{"formula": "RbKHgTe", "sg": "I-4m2", "xc": "DFT (PBEsol)", "static dielectric constant": 14.6}
{"formula": "BeO", "sg": "P4₂/mnm", "case": "+4.5% uniaxial strain along [100], other dimensions held", "xc": "r2SCAN meta-GGA", "static dielectric constant": 7.3, "experimental value": "unstrained BeO (P63mc): static permittivity = 6.5 (298 K)"}
{"formula": "LaVO₄", "sg": "I4₁/a", "case": "at 1.5 GPa", "xc": "r2SCAN meta-GGA", "static dielectric constant": 17.3}
{"formula": "CsCdCl₂Br", "sg": "P4/mmm", "xc": "DFT (PBEsol)", "remark": "doubtful", "static dielectric constant": 14.5}
{"formula": "Mg₄Te₃Se", "sg": "Pmm2", "xc": "r2SCAN meta-GGA", "static dielectric constant": 7.2}
{"formula": "LuCoH₆", "sg": "R3̄m", "case": "+1.5% biaxial strain in the (0001) plane", "xc": "DFT (PBEsol)", "static dielectric constant": 58.4}
{"formula": "B8 MgTe", "case": "+1% biaxial strain in the (0001) plane", "xc": "r2SCAN+D3(BJ)-ATM", "static dielectric constant": 18.1, "experimental value": "unstrained MgTe (β, wurtzite, P63mc): static permittivity = 6.1"}
{"formula": "CaTlO₆I", "sg": "P312", "xc": "r2SCAN+D3(BJ)-ATM", "static dielectric constant": 11.6}
{"formula": "YSc3O8", "sg": "Cm", "case": "-1.6% biaxial strain in the (010) plane", "xc": "r2SCAN meta-GGA", "static dielectric constant": 12.6}
{"formula": "CsHBrI", "sg": "Pm", "xc": "DFT (PBEsol)", "static dielectric constant": 7.0}
{"formula": "PbZnO2", "sg": "Pnma", "case": "at 8 GPa", "xc": "DFT (PBEsol)", "static dielectric constant": 38.7}
{"formula": "Mg4Al3GaAs4O4", "sg": "P1", "xc": "r2SCAN meta-GGA", "static dielectric constant": 11.5}
{"formula": "MgCdZn₂O₄", "sg": "Cmmm", "xc": "N12", "static dielectric constant": 26.7}
{"formula": "Na3VS2Se2", "sg": "Fmm2", "xc": "DFT (PBEsol)", "remark": "doubtful", "static dielectric constant": 13.1}
{"formula": "ZnHgTi2O6", "sg": "R3", "case": "+2.4% uniaxial strain along [0001], other dimensions held", "xc": "DFT (PBEsol)", "static dielectric constant": 33.2}
{"formula": "wurtzite-derived ZnSiN₂", "case": "+1% biaxial strain in the (001) plane", "xc": "r2SCAN meta-GGA", "static dielectric constant": 9.6}